Computed values

According to WC, the (110) surface of PuRu (space group Pm-3m) (7.0 Å film) (remark: doubtful: it includes the strain energy of another functional's geometry) has a surface energy of 1.3 J/m2. According to DFT (PBEsol), a neutral B interstitial in Pt6AuSn (space group P4/mmm) (32-atom cell) has an electronic density of states near the Fermi level (within about 0.4 eV) of 0.805 states/eV per atom. At the r²SCAN+D3(BJ) level, HfO$_5$SeZr (space group Pm, No. 6) shows a volume per atom of 13 Å³/atom. According to vdW-DF2, Vac$_{Ni}^{0}$ in Y-Ni-Cu compound Y$_2$Ni$_3$Cu (space group P6$_3$/mmc, No. 194) (36-atom simulation cell) has an electronic density of states near the Fermi level (within about 0.4 eV) of 0.625 states/eV per atom. At the PET-OMat-S (machine-learned potential) level, the Co-Au-Cu-Sn compound Co$_2$AuCuSn$_4$ (space group P$\bar{3}$m1, No. 164) shows a volume per atom of 19 Å³/atom. According to DFT (PBEsol), Ge$_{Ga}$ (9-fold site) in Mg-Ga compound Mg$_2$Ga (space group P31c, No. 159) (1/18 substitution) (remark: doubtful: the cells may differ in a second way, such as a distortion that only some of them made, so their differences needn't come from the stated change) has an electronic density of states near the Fermi level (within about 0.4 eV) of 0.333 states/eV per atom. According to DFT (PBEsol), TiCoAl (space group P-62m) has an electronic density of states near the Fermi level (within about 0.2 eV) of 0.516 states/eV per atom, a spin polarization P close to the Fermi level of 15.26 %, an arithmetic mean of the Voigt and Reuss shear moduli of 64.13 GPa, a Young's modulus (Voigt–Reuss–Hill average) of 170.2 GPa, an elastic stiffness coefficient c$_{11}$ of 246.6 GPa and an elastic stiffness coefficient c$_{12}$ of 151.9 GPa. At the r2SCAN meta-GGA level, ordered In$_{0.25}$Ga$_{0.75}$P$_{0.75}$Sb$_{0.25}$ (space group Pm, No. 6) shows a lattice constant a of 7.029 Å, a lattice parameter b of 4.059 Å, a cell length c of 7.046 Å, a crystallographic density D$_x$ of 4.725 g/cm^3, an avg. NN distance r$_{NN}$ of 2.424 Å and a ∠(a, c) of the conventional cell of 109.6 °. At the DFT-LDA level, N$_{C}$ in CGe$_6$Si$_3$ (space group I$\bar{4}$m2, No. 119) (1/5 substitution) shows an electronic density of states near the Fermi level (within about 0.4 eV) of 0.101 states/eV per atom. According to DFT (PBEsol), a (100)-oriented surface of gadolinium copper oxide (Gd$_2$CuO$_4$) (space group I4/mmm, No. 139) (5.8 Å thick film) has a surface energy of 1.3 J/m2. According to HSE06 hybrid DFT, the Y-Au-Bi compound Y$_2$Au$_2$Bi (space group P4/mbm, No. 127) (remark: doubtful: it includes the strain energy of another functional's geometry) has a formation energy per atom of -0.9 eV per atom. At the r2SCAN meta-GGA level, SnGe5Te6 (space group Pm) shows a lattice constant a of 4.464 Å, a lattice parameter b of 12.71 Å and a cell length c of 6.174 Å.